Within BEEF-vdW, Mn6SiGeC2 (space group I-42m) (remark: doubtful: it includes the strain energy of another functional's geometry) is found to have an enthalpy of mixing ΔH_mix from the I4/mcm end members Mn3GeC and Mn3SiC of -24.52 meV per atom.